Computed values

At the one-shot HSE06 on r²SCAN+rVV10 orbitals and geometries level, a free-standing (001) film of 3 cation layers cut from brookite (Pbca) TiO2 (indexed on a 9.2 × 5.4 × 5.1 Å cell, bare) (remark: not checked against measurements; it may have no barrier to the lower form; only metastable) shows a γ_surf (mean of both faces) of 1.18 J m⁻².

According to HSE06 on r²SCAN geometries, Ni migration by the interstitial mechanism in Mo2N (I41/amd) (remark: not checked against measurements; the host's order may not be its lowest; the perfect host can distort, which makes this less sure; a lower, rearranged form of the interstitial may be missing; a hybrid on so coarse a k-mesh is unreliable in a metal) has a migration energy for three-dimensional diffusion of 1.98 eV.